Computed values

crystal; symmetry; case; functional; remark; island width ratio w_max/w_min; island perimeter fraction of [-111]-oriented steps [%]; ratio of total step length to island perimeter, L_step/L_tot, for the [01-1] step of surfaces misoriented toward (111) [%]; ratio of total step length to island perimeter, L_step/L_tot, for the [0-11] step of surfaces misoriented toward (100) [%]
W (tungsten); Im-3m; large 1-ML-high island on the (211)-oriented surface, unreconstructed, Wulff shape at 0 K from the [-111] step, the [01-1] step (that of vicinals tilted towards (111)) and the [0-11] step (that of vicinals tilted towards (100)); PBEsol; "the same calculation in r2SCAN+rVV10 missed its lab check; not converged with the slab's thickness or the k-mesh"; 2.03; 64; 18; 18